1. InGaZnO<sub>4</sub> in a low-density amorphous state at 5.53 g/cm³, Zn atom (bonded to 4 O at 1.89 to 2.04 Å), defect-free, quenched sample 6: HSE06 on r²SCAN geometries (remark: such values missed their lab check; a learned potential made the glass) C_Q(⁶⁷Zn) -30.5 MHz
2. CF<sub>4</sub>/a-SiO<sub>2</sub> (dried surface, strained exposed Si, 1.4 free OH nm⁻²), coverage 0.69 per nm², intact: r²SCAN+rVV10 (remark: one small patch, and a learned potential made the glass; the surface is metastable, as it has a lower form) closest nonbonded contact between adsorbate F and surface Si 3.38 Å, largest C-F bond length change upon adsorption 0.003 Å
3. amorphous HfO<sub>2</sub> surface bearing 6.7 OH groups per nm², reaction OH* + EtSH → SEt* + H2O (EtSH = ethanethiol), 1.19 nm² cell: r²SCAN+rVV10 (remark: this method missed its lab check on barriers; an approximate top, which may be no true saddle; one patch of a glass that a learned potential made) activation energy from the adsorbed state 0.37 eV, transition-state energy referenced to the reactants at infinite separation -0.59 eV
4. silicon, (Au<sub>Si</sub> + N<sub>Si</sub>) complex, charge +1, Cs symmetry, local vibrational mode: the 2nd highest of 2: HSE06 at r²SCAN's lattice vibrational wavenumber in the harmonic approximation using a cell with 64 sites and a single k point 653 cm⁻¹
5. bare Mo(110), trimethylgallium adsorbed on a full inhibitor layer of (dimethylamino)trimethylsilane (bound by SiMe3(NMe2) → SiC5H14N* + ½ H2; 2.0 per nm²), 1.54 nm² cell: r²SCAN+rVV10 (remark: it binds more strongly between the inhibitors) minimum Ga(molecule)–H(inhibitor) distance 2.35 Å, z(Ga, precursor) − z(top heavy atom, undisturbed layer) 0.7 Å, sum of the Bader net atomic charges over the adsorbed molecule -0.02 e
6. reaction Ru(MeCp)2(g) + 24 N2O(g) → Ru(s) + 12 CO2(g) + 7 H2(g) + 24 N2(g): ωB97M-V with measured sublimation enthalpies (remark: this method missed its lab check) enthalpy change of the reaction at 298 K -71.75 eV
7. Ir adatom on suspended single-layer 1H-MoS<sub>2</sub> with a single Re_Mo substitution: HSE06+rVV10 on r²SCAN+rVV10 geometries (remark: not checked against measurements) activation energy for penetration of the sheet from the site where it lands 2.93 eV